Calculated properties

In2O3(111) (bixbyite, clean surface), N atom (bonded to 2 C and Hf; one of 2 alike) of intact adsorbed Hf(NEtMe)4, coverage 0.56 per nm²; PBEsol ΔSCF on r²SCAN+rVV10 geometries (remark: not checked against measurements); N 1s CLS (reference: N bound to 2 C and 1 Hf in gas-phase TEMAHf) 0.01 eV
AlN, Zn_{Al}-Zr_{Al} associate, charge 0, atom: N with 2 Al at 1.86 Å, 1 Zr at 2.01 Å and 1 Zn at 2.06 Å, 2.0 Å from the defect; r²SCAN ΔSCF (remark: such values missed their lab check); change in nitrogen 1s binding energy from its perfect-crystal value -0.27 eV; initial-state N 1s binding-energy shift with respect to the pristine crystal 0.10 eV; core-hole screening component of the nitrogen 1s XPS chemical shift vs. the defect-free crystal -0.37 eV
uncovered (100) face of copper, N atom (bonded to 2 C and Si, and to Cu of the surface) of intact adsorbed SiMe3(NMe2), coverage 0.99 per nm²; r²SCAN ΔSCF on r²SCAN+rVV10 geometries (remark: not checked against measurements; the hole is probably overscreened in this small cell); core-level N 1s binding-energy shift (relative to N bonded to 2 C and Si in gaseous SiMe3(NMe2), after adding the adsorbate-free surface's work function) 0.12 eV; ΔBE_final(N 1s) (screening term, vs N bonded to 2 C and Si in gas-phase Me3SiNMe2, adsorbate-free surface WF added) -2.28 eV
amorphous SiO2 with 4.1 F atoms/nm², N atom (bonded to C and N) of intact adsorbed 1,2,4-triazole, coverage 0.69 per nm²; HSE06 ΔSCF on r²SCAN+rVV10 geometries (remark: not checked against measurements; one small patch, and a learned potential made the glass; the surface is metastable, as it has a lower form); core-level N 1s binding-energy shift (relative to N bonded to C and N in gaseous triazole) 0.94 eV
TaN(100) (cubic, clean, distorted), N atom (bonded to H, C and Si, and to Ta of the surface; one of 2 alike) of intact adsorbed SiH2(NHtBu)2, coverage 0.65 per nm²; PBEsol ΔSCF on r²SCAN+rVV10 geometries (remark: not checked against measurements; the thin slab distorts; the surface is metastable, as it has a lower form; the slab is probably too thin, so it may be 0.4 eV off; the hole is probably overscreened in this small cell); core-level N 1s binding-energy shift (relative to N bonded to H, C and Si in gaseous SiH2(NHtBu)2, after adding the adsorbate-free surface's work function) -0.31 eV
uncovered (0001) face of titanium, N atom (in H3N2; bonded to H and N, and to 3 Ti of the surface) of the adsorbed product of the step N2H4 → NHNH2* + H* (N2H4 dissociates at a bond to H), coverage 0.84 per nm²; r²SCAN ΔSCF on r²SCAN+rVV10 geometries (remark: not checked against measurements; the product may have lower forms); N 1s binding energy shift with respect to N bound to 2 H and another N in gaseous N2H4 (adsorbate-free surface's work function added) -2.19 eV; initial-state term of ΔEB(N 1s) relative to N bonded to 2 H and N in gaseous N2H4 (adsorbate-free work function φ added to the surface EB) 1.85 eV; final-state contribution ΔE_final to the N 1s BE shift from N bonded to 2 H and N in gaseous N2H4 (vacuum-referenced by adding the adsorbate-free surface's work function) -4.04 eV
(001)-oriented monoclinic ZrO2 after surface hydroxylation (7.5 × 10¹⁴ OH/cm² in bridging sites), N atom (in C12H29N3Ta; bonded to C and Ta) of the adsorbed product of the step O-H* + Ta(NtBu)(NEt2)3 → O-Ta(NtBu)(NEt2)2* + HNEt2, coverage 0.93 per nm²; HSE06 ΔSCF on r²SCAN+rVV10 geometries (remark: not checked against measurements; the product may have lower forms); core-level N 1s binding-energy shift (relative to N bonded to C and Ta in gaseous Ta(NtBu)(NEt2)3) -0.27 eV
bare CoSi2(111), ending in a Si-Co-Si trilayer, N atom (bonded to N and C, and to Si of the surface) of intact adsorbed benzotriazole, coverage 0.91 per nm²; RPBE ΔSCF on r²SCAN+rVV10 geometries (remark: not checked against measurements); core-level N 1s binding-energy shift (relative to N bonded to N and C in gaseous benzotriazole, after adding the adsorbate-free surface's work function) -0.03 eV
bare Pd(111), N atom (in NH2; bonded to 2 H, and to 2 Pd of the surface) of the adsorbed product of the step NH3 → NH2* + H* (NH3 dissociates at a bond to H), coverage 0.95 per nm²; RPBE ΔSCF on r²SCAN+rVV10 geometries (remark: not checked against measurements; the product may have lower forms); work-function-corrected N 1s binding energy shift vs. N with 3 bonded H neighbours in NH3 vapour (Φ of the adsorbate-free surface added) -2.65 eV
hydroxylated wurtzite ZnO(10-10), with 3.0 terminal OH, 3.0 bridging OH and 3.0 H2O per nm² of surface, N atom (in C4H13N2Si; bonded to 2 C and Si; accepting an H bond from O) of the adsorbed product of the step O-H* + SiH(NMe2)3 → O-SiH(NMe2)2* + HNMe2, coverage 0.75 per nm²; HSE06 ΔSCF on r²SCAN+rVV10 geometries (remark: not checked against measurements; the product may have lower forms); ΔEB(N 1s) relative to gas-phase 3DMAS (N bound to 2 C and Si) -0.09 eV
clean α-Al2O3(0001) surface, N atom (bonded to H and 2 C, and to Al of the surface) of intact adsorbed HNEtMe, coverage 0.73 per nm²; PBEsol ΔSCF on r²SCAN+rVV10 geometries (remark: not checked against measurements); core-level N 1s binding-energy shift (relative to N bonded to H and 2 C in gaseous HNEtMe) 1.40 eV
Ru(0001), with a full layer of H in fcc hollows, N atom (in C12H33HfN4, which has no bond to the surface; bonded to 2 C and Hf; one of 3 alike) of reacted Hf(NEtMe)4 (turned into C12H33HfN4 (with H from the slab, with no bond to the surface)), coverage 0.63 per nm²; RPBE ΔSCF on r²SCAN+rVV10 geometries (remark: not checked against measurements; other products may be lower; the hole is probably overscreened in this small cell); core-level N 1s binding-energy shift (relative to N bonded to 2 C and Hf in gaseous Hf(NEtMe)4, after adding the adsorbate-free surface's work function) 1.10 eV